Calculated properties

GeS$_2$ [P2$_1$/c, no. 14], using the SiS$_2$ cell parameters by LDA → m$_e$* 0.86 mₑ
Zr$_2$Co$_2$Ni [Immm, no. 71] by PBEsol → enthalpy of formation -0.36 eV atom⁻¹
YUO4 [I41/amd] by r²SCAN → largest local magnetic moment (spin contribution) 0.938 Bohr magnetons
Sr$_2$SnSb$_2$ [Immm, no. 71] by HSE06 → calculated bandgap 0.00 eV
Sn3Si4Ge7 [R3m], R3m order with 14% unlike pairs by PET-OMat-S (machine-learned potential) → energy measured from that of the R3m ordering with an unlike-pair fraction of 29% -0.773 meV per atom
Sb$_2$OS$_2$ [C2/m, no. 12] by OFR2 (remark: doubtful: it includes the strain energy of another functional's geometry) → enthalpy of formation -0.66 eV atom⁻¹
AgIn$_2$BiSe$_2$ [I$\bar{4}$m2, no. 119] by PBEsol (remark: without LO-TO splitting) → top zone-centre optical mode 186 cm⁻¹
BaIn$_4$P$_2$ [C2/m, no. 12] by HSE06 → D(E) averaged from about 0.2 eV below to about 0.2 eV above E$_F$ 0.327 states/eV per atom
NiGaSi$_2$O$_6$ [R3, no. 146], 50% unlike-species pairs, R3 ordering by r²SCAN → net magnetization 0.20 μB/atom
Sc$_3$IrRhPb [I4/mmm, no. 139], 100% unlike-species pairs, I4/mmm ordering by PBEsol → volume per atom 18.8 A^3/atom
C2H18HgN2O12S2 [P-1], at 1 GPa by rVV10 (remark: doubtful: the cell isn't fully relaxed) → calculated bandgap 3.15 eV
HfTi$_2$V$_2$N$_5$ [R3m, no. 160] by r²SCAN → enthalpy of formation -1.59 eV atom⁻¹
CdPbSeTe [P4/nmm, no. 129], at 4 GPa by WC → volume per atom 26.6 A^3/atom
Sr$_2$CaCoS$_6$ [P2$_1$/c, no. 14], NSP calculation by HSEsol → D(E) averaged from about 0.4 eV below to about 0.4 eV above E$_F$ 0.277 states/eV per atom
Li$_2$CdSnS$_4$ [I$\bar{4}$2m, no. 121] by PBEsol → c$_{13}$ 32.34 GPa, c$_{33}$ 45.77 GPa, c$_{44}$ 19.98 GPa, Poisson's ratio (Hill) 0.328, aggregate compressional wave velocity V$_P$ 4.217 km s⁻¹, transverse sound velocity v$_t$ of the polycrystalline aggregate 2.134 km s⁻¹
SbNO [I2$_1$2$_1$2$_1$, no. 24], under uniaxial strain of -3% in the [001] direction by HSE06 → maximum first-shell bond length around nitrogen 1.917 angstrom, average Poisson strain 1.077 %